Relaxed structures from a DFT study of an uncharged 180° domain wall in a CuInP2S6-type monolayer of CuAlP2S6; started between two rows of mobile ions

They can include metastable forms, forms that only their symmetry keeps from distorting, and reference structures, such as a clean host or a free molecule. Many lattices were held, and may come from another functional.

A free-standing sheet (2 Al, 2 Cu, 4 P and 12 S atoms), relaxed in r2SCAN+rVV10:
20
Lattice="5.1501 -2.9734 0 10.3003 5.9469 0 0 0 18" pbc="T T F"
S 5.361 -0.994 7.314
S 13.657 2.105 7.339
S 11.876 4.793 7.297
S 8.524 -0.79 7.426
S 6.81 1.871 7.485
S 10.413 1.954 7.485
Cu 3.42 0 7.63
P 15.397 2.97 7.845
P 5.204 2.978 7.977
Al 6.824 0.02 9.047
Al 12.056 2.947 8.953
P 5.127 -2.925 10.023
P 5.173 2.926 10.155
Cu 8.59 2.962 10.37
S 6.786 -1.899 10.516
S 13.666 3.859 10.515
S 10.505 4.014 10.573
S 8.513 0.787 10.703
S 5.295 0.986 10.661
S 11.909 1.172 10.686

A free-standing sheet (4 Al, 4 Cu, 8 P and 24 S atoms), relaxed in r2SCAN+rVV10:
40
Lattice="5.1501 -2.9734 0 20.6006 11.8938 0 0 0 18" pbc="T T F"
S 23.934 8.146 7.213
S 22.184 10.747 7.224
S 5.369 -0.971 7.264
S 18.796 5.059 7.329
S 17.02 7.758 7.271
S 20.793 7.904 7.253
S 8.533 -0.776 7.442
S 6.811 1.879 7.51
S 10.421 1.976 7.543
S 15.55 4.898 7.529
Cu 3.424 0.007 7.624
S 13.717 2.038 7.58
S 11.981 4.865 7.577
Cu 18.864 8.937 7.553
P 5.14 -2.949 7.779
P 20.537 5.93 7.814
P 5.211 2.992 8.009
P 10.315 5.917 8.042
Al 17.207 5.918 8.941
Al 12.039 2.959 9.019
Al 22.294 8.932 8.981
Al 6.821 0.02 9.059
P 20.586 6.009 9.991
P 25.718 8.918 9.958
P 5.167 2.91 10.186
P 10.326 5.951 10.221
Cu 8.608 2.964 10.447
Cu 13.745 5.942 10.376
S 23.973 9.835 10.423
S 20.657 9.924 10.42
S 6.767 -1.924 10.471
S 18.822 6.838 10.491
S 22.251 7.039 10.457
S 15.662 7.002 10.558
S 8.509 0.778 10.729
S 5.283 0.967 10.671
S 11.899 1.145 10.747
S 17.075 4.164 10.736
S 13.665 3.771 10.776
S 10.538 3.986 10.787

A free-standing sheet (4 Al, 4 Cu, 8 P and 24 S atoms), relaxed in r2SCAN+rVV10:
40
Lattice="5.1501 -2.9734 0 20.6006 11.8938 0 0 0 18" pbc="T T F"
S 5.24 -1.007 7.396
S 8.553 -0.905 7.396
S 6.808 1.912 7.396
S 10.39 1.966 7.396
S 13.703 2.068 7.396
S 11.958 4.886 7.396
S 15.541 4.94 7.396
S 18.853 5.042 7.396
S 17.108 7.859 7.396
S 20.691 7.913 7.396
S 24.003 8.015 7.396
S 22.258 10.833 7.396
P 0 0 7.87
P 5.15 2.973 7.87
P 10.3 5.947 7.87
P 15.45 8.92 7.87
Al 6.867 0 8.819
Al 12.017 2.973 8.819
Al 17.167 5.947 8.819
Al 22.317 8.92 8.819
P 0 0 10.049
P 5.15 2.973 10.049
P 10.3 5.947 10.049
P 15.45 8.92 10.049
Cu 3.433 0 10.255
Cu 8.584 2.973 10.255
Cu 13.734 5.947 10.255
Cu 18.884 8.92 10.255
S 6.743 -1.805 10.604
S 8.492 0.795 10.604
S 5.365 1.01 10.604
S 11.893 1.168 10.604
S 13.642 3.769 10.604
S 10.515 3.983 10.604
S 17.043 4.142 10.604
S 18.792 6.742 10.604
S 15.666 6.957 10.604
S 22.194 7.115 10.604
S 23.943 9.716 10.604
S 20.816 9.93 10.604

A free-standing sheet (4 Al, 4 Cu, 8 P and 24 S atoms), relaxed in PBEsol:
40
Lattice="5.1225 -2.9575 0 20.4899 11.8299 0 0 0 18" pbc="T T F"
S 20.688 7.882 7.237
S 23.785 8.105 7.2
S 22.076 10.674 7.213
S 5.353 -0.941 7.263
S 18.675 5.027 7.312
S 16.939 7.701 7.256
S 8.47 -0.775 7.443
S 6.791 1.86 7.51
S 15.457 4.883 7.52
Cu 18.761 8.893 7.545
Cu 3.405 0.003 7.632
S 10.359 1.985 7.551
S 13.631 2.003 7.585
S 11.942 4.836 7.581
P 5.113 -2.929 7.775
P 20.425 5.9 7.801
P 5.184 2.976 8.015
P 10.26 5.88 8.039
Al 17.114 5.884 8.934
Al 11.976 2.942 9.033
Al 22.172 8.886 8.967
Al 6.784 0.019 9.066
P 20.476 5.978 9.985
P 25.574 8.868 9.961
P 5.142 2.894 10.199
P 10.274 5.921 10.225
Cu 13.667 5.908 10.368
S 22.152 7.006 10.449
S 20.531 9.849 10.415
S 23.829 9.803 10.419
S 6.745 -1.917 10.48
Cu 8.567 2.949 10.455
S 18.705 6.811 10.49
S 15.584 6.948 10.557
S 8.445 0.776 10.744
S 5.261 0.942 10.688
S 16.998 4.165 10.737
S 11.849 1.155 10.763
S 13.573 3.753 10.787
S 10.494 3.948 10.8

A free-standing sheet (4 Al, 4 Cu, 8 P and 24 S atoms), relaxed in PBEsol:
40
Lattice="5.1225 -2.9575 0 20.4899 11.8299 0 0 0 18" pbc="T T F"
S 5.203 -0.982 7.392
S 8.494 -0.918 7.392
S 6.793 1.9 7.392
S 10.326 1.975 7.392
S 13.616 2.04 7.392
S 11.915 4.857 7.392
S 15.448 4.933 7.392
S 18.739 4.997 7.392
S 17.038 7.815 7.392
S 20.571 7.89 7.392
S 23.861 7.955 7.392
S 22.16 10.772 7.392
P 0 0 7.861
P 5.122 2.957 7.861
P 10.245 5.915 7.861
P 15.367 8.872 7.861
Al 6.83 0 8.827
Al 11.952 2.957 8.827
Al 17.075 5.915 8.827
Al 22.197 8.872 8.827
P 0 0 10.046
P 5.122 2.957 10.046
P 10.245 5.915 10.046
P 15.367 8.872 10.046
Cu 3.415 0 10.249
Cu 8.537 2.957 10.249
Cu 13.66 5.915 10.249
Cu 18.782 8.872 10.249
S 6.719 -1.778 10.608
S 8.425 0.793 10.608
S 5.346 0.985 10.608
S 11.841 1.179 10.608
S 13.548 3.75 10.608
S 10.468 3.943 10.608
S 16.964 4.137 10.608
S 18.67 6.708 10.608
S 15.591 6.9 10.608
S 22.086 7.094 10.608
S 23.793 9.665 10.608
S 20.713 9.858 10.608

A free-standing sheet (4 Al, 4 Cu, 8 P and 24 S atoms), relaxed in LDA:
40
Lattice="5.0762 -2.9307 0 20.3047 11.7229 0 0 0 18" pbc="T T F"
S 20.498 7.808 7.229
S 23.562 8.028 7.187
S 21.885 10.572 7.2
S 5.312 -0.917 7.257
S 18.496 4.948 7.339
S 16.793 7.619 7.264
S 8.393 -0.766 7.444
S 6.752 1.861 7.527
Cu 18.591 8.812 7.531
Cu 3.376 0.005 7.618
S 13.508 1.949 7.63
S 10.245 1.994 7.586
S 11.863 4.809 7.625
S 15.29 4.846 7.552
P 5.069 -2.9 7.757
P 20.237 5.837 7.804
P 5.14 2.96 8.023
P 10.167 5.823 8.067
Al 16.957 5.833 8.942
Al 21.971 8.807 8.946
Al 6.726 0.017 9.058
Al 11.87 2.916 9.054
P 25.34 8.785 9.933
P 20.298 5.931 9.977
P 5.089 2.859 10.196
P 10.183 5.87 10.243
S 6.704 -1.919 10.448
Cu 13.545 5.857 10.382
S 21.985 6.939 10.414
S 20.315 9.742 10.37
S 23.614 9.747 10.375
Cu 8.489 2.922 10.469
S 18.54 6.778 10.473
S 15.445 6.886 10.556
S 8.354 0.768 10.736
S 5.19 0.908 10.661
S 16.855 4.141 10.743
S 11.741 1.14 10.771
S 13.442 3.724 10.8
S 10.4 3.904 10.813

A free-standing sheet (4 Al, 4 Cu, 8 P and 24 S atoms), relaxed in LDA:
40
Lattice="5.0762 -2.9307 0 20.3047 11.7229 0 0 0 18" pbc="T T F"
S 5.132 -0.959 7.406
S 8.417 -0.937 7.406
S 6.755 1.897 7.406
S 10.208 1.971 7.406
S 13.493 1.994 7.406
S 11.832 4.827 7.406
S 15.284 4.902 7.406
S 18.57 4.924 7.406
S 16.908 7.758 7.406
S 20.361 7.833 7.406
S 23.646 7.855 7.406
S 21.984 10.689 7.406
P 0 0 7.863
P 5.076 2.931 7.863
P 10.152 5.861 7.863
P 15.229 8.792 7.863
Al 6.768 0 8.82
Al 11.844 2.931 8.82
Al 16.921 5.861 8.82
Al 21.997 8.792 8.82
P 0 0 10.038
P 5.076 2.931 10.038
P 10.152 5.861 10.038
P 15.229 8.792 10.038
Cu 3.384 0 10.249
Cu 8.46 2.931 10.249
Cu 13.536 5.861 10.249
Cu 18.613 8.792 10.249
S 6.665 -1.755 10.594
S 8.34 0.788 10.594
S 5.3 0.967 10.594
S 11.741 1.176 10.594
S 13.416 3.719 10.594
S 10.376 3.898 10.594
S 16.817 4.107 10.594
S 18.492 6.649 10.594
S 15.453 6.828 10.594
S 21.893 7.037 10.594
S 23.568 9.58 10.594
S 20.529 9.759 10.594
